{"formula": "reactant complex of the gas-phase protolysis Nb((CH3)3CN)(N(CH3)2)3 + (CH3)3CNH2 → Nb((CH3)3CNH)((CH3)3CN)(N(CH3)2)2 + HN(CH3)2", "case": "S = 0", "xc": "ωB97X-D3(BJ)", "r(H–N) for the bond made in the reaction [Å]": 2.56, "H–N Mayer BO (bond made in the reaction)": 0.00}
{"formula": "the product complex of the gas-phase protolysis Sc(N(CH3)2)3 + HBr → Sc(N(CH3)2)2Br + HN(CH3)2", "case": "singlet", "xc": "ωB97X-D3(BJ)", "r(H–N) for the bond made in the reaction [Å]": 1.02, "H–N Mayer BO (bond made in the reaction)": 0.94}
{"formula": "transition state of the gas-phase protolysis Ru(Me-amd)2(CO)2 + HI → Ru(Me-amd)I(CO)2 + HMe-amd", "case": "singlet path, step 2 of 2; HMe-amd: N,N'-dimethylacetamidine, Me-amd: N,N'-dimethylacetamidinate", "xc": "ωB97X-D3(BJ)", "r(H–N) for the bond made in the reaction [Å]": 1.05, "H–N Mayer BO (bond made in the reaction)": 0.78}
{"formula": "reactant complex of the gas-phase protolysis Rh(Me-amd)(CO)2 + N2H4 → Rh(NH2NH)(CO)2 + HMe-amd", "case": "singlet; HMe-amd: N,N'-dimethylacetamidine, Me-amd: N,N'-dimethylacetamidinate", "xc": "ωB97X-D3(BJ)", "r(H–N) for the bond made in the reaction [Å]": 1.81, "H–N Mayer BO (bond made in the reaction)": 0.10}
{"formula": "the reactant complex of the gas-phase protolysis Ir(Me-amd)(CO)2 + HCOOH → Ir(HCOO)(CO)2 + HMe-amd", "case": "singlet; HMe-amd: N,N'-dimethylacetamidine, Me-amd: N,N'-dimethylacetamidinate", "xc": "ωB97X-D3(BJ)", "r(H–N) for the bond made in the reaction [Å]": 3.20, "H–N Mayer BO (bond made in the reaction)": 0.00}